Computed values

the symmetric Σ17 (530)[001] tilt boundary in bcc W with Si atoms at the interface (interstitial, 3.42 solute atoms per nm²) was studied in LAK + Landauer transport (remark: the same calculation in r2SCAN missed its lab check on pure metals' clean boundaries; the solute changed the boundary's structure; the functionals differ widely on the added resistance; may not be converged), where its RA_doped − RA_clean equals -0.13 fΩ m², its resistance-area product equals 1.64 fΩ m², its mean electron reflectance equals 54.7 % and its Landauer conductance per unit area equals 0.3325 ×10¹⁵ S/m².
Ta in the Σ = 5 (310) symmetric tilt boundary of fcc Ir, tilt axis [001] (substituting for Ir, 1.07 solute atoms per nm²) was studied in LAK + Landauer transport (remark: the same calculation in r2SCAN missed its lab check on pure metals' clean boundaries; may not be converged), where its RA_doped − RA_clean equals 0.055 fΩ m², its resistance-area product equals 0.875 fΩ m², its mean electron reflectance equals 63.8 % and its Landauer conductance per unit area equals 0.7292 ×10¹⁵ S/m².